First-principles data

Calculations on a (1 0 2)-oriented surface of orthorhombic LaMg₄Ni (space group Pmma) (NM calculation) with DFT-r2SCAN yield a WF of 3.1 eV.